Computed values

With GGA-PBEsol, we obtain for Al$_4$P$_3$N [P$\bar{4}$3m, #215] an isotropic aggregate V$_P$ of 8.302 km s⁻¹, a v$_t$ (polycrystal) of 4.613 km s⁻¹, an elastic-constant Debye temperature T$_D$ of 590.7 K and a directionally averaged hole effective mass (harmonic mean) of 0.400 m₀.

With SevenNet-0 (machine-learned potential), we obtain for Ga$_3$BP$_4$ [P$\bar{4}$3m, #215] an isotropic aggregate V$_P$ of 5.803 km s⁻¹, a v$_t$ (polycrystal) of 3.044 km s⁻¹ and an elastic-constant Debye temperature T$_D$ of 386.1 K.

Calculations on antiperovskite PbSr$_3$O with WC (remark: doubtful) yield an isotropic aggregate V$_P$ of 4.019 km s⁻¹, a v$_t$ (polycrystal) of 2.479 km s⁻¹ and an elastic-constant Debye temperature T$_D$ of 271.8 K.

Calculations on In$_2$Al$_2$P$_2$AsSb [Pmm2, #25] with DFT-LDA yield an isotropic aggregate V$_P$ of 5.013 km s⁻¹, a v$_t$ (polycrystal) of 2.766 km s⁻¹ and an elastic-constant Debye temperature T$_D$ of 314.4 K.